First-principles data

Crystal & Case & Theory & Remark & Fluorine–carbon bond length [Å] & z coordinate relative to the highest non-hydrogen atom of the slab without adsorbate [Å] \\
\hline
clean MgO(100) surface & F atom (in C5HF6O2; bonded to C; one of 6 alike) of reacted hexafluoroacetylacetone (enol) (split into C5HF6O2 (on Mg) and H (on O)), areal coverage of 0.71 per square nanometer & r2SCAN+rVV10 & other products may be lower & 1.36 & 2.5 \\